## amorphous In-Ga-Zn-O (In:Ga:Zn = 1:1:2), Zn atom (neighbours O at 1.89, 1.94, 2.03 and 2.22 Å; nearest metal Ga at 3.22 Å; 2.47 Å from the defect) at interstitial H (charge +1; as a hydroxyl; nearest metals In at 2.5 Å, Zn at 2.5 Å, Zn at 2.5 Å, Ga at 2.9 Å and In at 3.2 Å)
LAK on r2SCAN geometries results
remark: such values missed their lab check; a learned potential made the glass
electric quadrupole interaction constant C_Q(⁶⁷Zn): 29.8 MHz
asymmetry parameter η of the electric field gradient tensor: 0.36

## reaction Mo((CH3)3CN)2(HN(CH3)2)(N(CH3)2)(NH)* → Mo((CH3)3CN)2(N(CH3)2)(NH)* + HN(CH3)2* on Mo/N-terminated β-Mo2N(001)
harmonic transition-state theory on RPBE//rev-vdW-DF2 results
remark: the program warned about an electronic state
log10 of the site-normalized backward rate constant in s⁻¹ at unit coverages, 300 °C: -5.4